According to hybrid DFT (HSE06), tetragonal Cu2 F9 Mg1 Tl3 (space group P4/mmm) has a calculated band gap E<sub>g</sub> of 1.84 eV. At the hybrid DFT (HSE06) level, triclinic Br6 Fe1 Po1 (space group P-1) shows a calculated band gap E<sub>g</sub> of 2.76 eV. According to hybrid DFT (HSE06), tetragonal Ge1 Rh6 Ti1 (space group P4/mmm) has a calculated band gap E<sub>g</sub> of 0.00 eV. At the hybrid DFT (HSE06) level, orthorhombic B1 H5 N1 Na1 (space group Pbca) shows a calculated band gap E<sub>g</sub> of 5.55 eV. According to hybrid DFT (HSE06), tetragonal In2 Pd8 S1 (space group P4/mmm) has a calculated band gap E<sub>g</sub> of 0.00 eV. At the hybrid DFT (HSE06) level, Rb4Y3UTe8 (space group R-3m) shows a calculated band gap E<sub>g</sub> of 1.34 eV. According to hybrid DFT (HSE06), orthorhombic Be1 Cs2 S4 Ti1 (space group Fddd) has a calculated band gap E<sub>g</sub> of 3.20 eV. According to r²SCAN+U, orthorhombic Al5 Mn2 Na1 O12 (space group Pbam) has a calculated band gap E<sub>g</sub> of 2.26 eV.